Calculated properties

Mn3GaN [Pm-3m], (310) face by r²SCAN → surface energy 1.34 J/m2
Rh5Pt4 [I4/mmm], (211) face by r²SCAN → surface energy 2.23 J/m2
Ga2GeSe [P-4m2], (001) face by r2SCAN+rVV10 → surface energy 0.92 J/m2
Ti3SnO8 [P2], (021) face by r²SCAN → surface energy 1.29 J/m2
FeSi-type ReSi, (111) face by r²SCAN → surface energy 2.44 J/m2
KTa2Se4 [Pm], (001) face by r2SCAN+rVV10 → surface energy 0.35 J/m2
Sr2Ta5O9 [P4/mmm], (001) face by r²SCAN → surface energy 1.22 J/m2
HoAu3Al7 [R-3c], (21-31) face by r2SCAN+rVV10 → surface energy 1.54 J/m2
LiLaNdSbO6 [P-1], (-112) face by r²SCAN → surface energy 1.17 J/m2
Y4Ga2O9 [P21/c], (20-1) face by r2SCAN+rVV10 → surface energy 1.37 J/m2
NaCrP2O7 [C2], (021) face by r2SCAN+U (remark: may be polar) → surface energy 1.10 J/m2
ZnAl2GeN4 [I-42m], (111) face by r2SCAN+rVV10 (remark: may be polar) → surface energy 2.91 J/m2
Ga3AlP4 [P-43m], (331) face by r2SCAN+rVV10 (remark: may be polar) → surface energy 1.34 J/m2
Ti2CuSb3 [P-4m2], (111) face by GGA-PBEsol → surface energy 1.09 J/m2
Mg2CdZnSe4 [I-42m], (110) face by r2SCAN+rVV10 → surface energy 0.57 J/m2
LaPdIn5 [P4/mmm], (102) face by r2SCAN+rVV10 → surface energy 0.99 J/m2
GaCrO3 [C2/c], (201) face by r2SCAN+U → surface energy 1.51 J/m2
La2CoSb4 [P-4m2], (101) surface by r²SCAN → surface energy 0.77 J/m2
Sr4Ru3O12 [Pmn21], (100) face by r²SCAN → surface energy 0.82 J/m2
WGeAs [C2/m], (20-1) face by r²SCAN → surface energy 1.34 J/m2
Ba8AuBi5 [I-4], (112) face by r2SCAN+rVV10 → surface energy 0.59 J/m2
Zn4MnSe4S [Imm2], (152) surface by r²SCAN → surface energy 0.47 J/m2
Li2Cd2O3 [C2/m], (001) face by r²SCAN → surface energy 0.63 J/m2
Sr3La4O9 [Cc], (110) surface by r²SCAN → surface energy 0.98 J/m2